First-principles data

ωB97M-V/SMD//B3LYP-D4 with no outer waters run on [CuF₂(H₂O)₄]+ in aqueous media, octahedrally coordinated, triplet spin state finished: intrinsic atomic orbital charge on Cu = 1.82 e, mean intrinsic atomic orbital charge per F ligand = -0.70 e, mean intrinsic atomic orbital charge per water ligand = 0.14 e, intrinsic atomic orbital charge on the most positive H = 0.448 e, spin population on Cu = 1.14